Calculated properties

rVV10 run on ZrMo3Se8 (space group No. 164) finished: E_f = -0.54 eV atom⁻¹
HSE06 run on OsHCl6 (space group No. 12), under 2 GPa finished: max. atomic spin moment ms = 1.749 Bohr magnetons
PBEsol run on Ta2GeP (space group Pc) finished: volume = 16.4 Å³ per atom
PBEsol run on SrBaF2 (space group No. 166) finished: K0 = 37 GPa